DFT results

| crystal | symmetry | system | method | remark | result |
|---|---|---|---|---|---|
| Ga3AlN3As | Pm | - | vdW-DF-C09 | doubtful: it includes the strain energy of another functional's geometry | formation energy -0.57 eV per atom |
| K2Ag2ZrS4 | C2 | neutral zirconium-on-silver antisite (site 1 of 2), 36-atom cell, from the pure elements | TM | doubtful: it includes the strain energy of another functional's geometry | formation energy -0.17 eV |